Formula & Symmetry & Theory & Volume [Å³/atom] \\
\hline
Ni$_{7}$RuSi$_{12}$ & C222, no. 21 & PBEsol & 12.6 \\